At the optB88-vdW//rev-vdW-DF2 level, the reaction Ru(Me-amd)2(CO)2* → Ru(CH3NC(CH3)NCH2)(Me-amd)(CO)2* + H* on Ru(0001) precovered with 10.1 H per nm² (1.59 nm² cell, Me-amd: N,N'-dimethylacetamidinate) (remark: the same calculation in rev-vdW-DF2 missed its lab check on clean surfaces' barriers; the search may have missed a lower arrangement of the layer) shows an activation barrier from the adsorbed reactant of 0.89 eV.
At the RPBE//rev-vdW-DF2 level, the reaction Al(acac)(CH3)* → Al(acac)* + CH3* on Mo(321) (acac: acetylacetonate) shows an activation barrier from the adsorbed reactant of 0.24 eV.
At the RPBE//rev-vdW-DF2 level, BHCl* → BH* + Cl* on Rh(111) shows an activation barrier from the adsorbed reactant of 0.16 eV.
According to r²SCAN+rVV10//rev-vdW-DF2, CH2N* dissociation to CH2* and N* on C54-phase TiSi2(131) with mixed Si/Ti termination (indexed with a < b < c) (remark: the same calculation in rev-vdW-DF2 missed its lab check) has an activation barrier from the adsorbed reactant of 1.50 eV.